Computed values

trigonal CsTlSnF<sub>6</sub> in P312 by SevenNet-l3i5 (machine-learned potential) -> shear modulus (Hill average) 4.92 GPa, Young's modulus (Hill average) 13.36 GPa, elastic constant C11 31.47 GPa, elastic constant C12 24.54 GPa, elastic constant C13 9.78 GPa, elastic constant C33 13.29 GPa
monoclinic Cd<sub>3</sub>Be<sub>2</sub>STe<sub>4</sub> in Cm, +1.5% shear strain between [010] and [100] by r2SCAN -> mean electron effective mass 0.17 electron masses
orthorhombic Nb<sub>3</sub>P<sub>4</sub> in Immm by PET-MAD-S 1.6 (machine-learned potential) (remark: doubtful: it relaxed to a cell whose proportions differ from the given one's by over 8%) -> lowest optical phonon at the zone centre (negative if imaginary) -168.1 cm⁻¹
tetragonal potassium cobalt fluoride in P4/mmm, +1.5% uniaxial strain along [001], other dimensions held by LDA -> net magnetic moment 0.00 μB per atom
tetragonal CaSnTe<sub>2</sub> in P4/mmm by r2SCAN -> hole mass (harmonic mean over directions) 0.049 m_e, shear modulus (Hill average) 25.23 GPa, Young's modulus (Hill average) 63.02 GPa, elastic constant C11 77.91 GPa, elastic constant C12 39.88 GPa, elastic constant C13 10.62 GPa
Ti2SSeTe2 in R3m by rVV10 -> volume 24.7 Å³ per atom
tetragonal V<sub>4</sub>Mn in I4/m by r2SCAN -> density 6.837 g/cm³, mean distance to the nearest neighbour 2.486 Å, lattice constant a 6.593 Å, lattice constant c 2.892 Å, mean distance from the V site to its 14 nearest neighbours 2.710 Å
HfTiCo2B6 in C2/m, at 5 GPa by HSE06 -> density of states within about 0.4 eV of the Fermi level 0.128 states/eV per atom
indium(III) bromide, 2D form by HSEsol -> calculated band gap 4.13 eV
tetragonal Au<sub>5</sub>SnSb in P4/mmm by SevenNet-0 (machine-learned potential) -> formation energy -0.05 eV per atom
tetragonal Cu<sub>2</sub>CrGeSe<sub>4</sub> in I-42m by PET-OMat-S (machine-learned potential) -> bulk modulus 58 GPa
Li3GaN2 in Ia-3, -1% biaxial strain in the (110) plane by DD-RSH-CAM+SOC -> calculated smallest direct gap 4.537 eV [expt.: unstrained Li3GaN2 (Ia-3): optical gap 4.15 eV (optical absorbance)]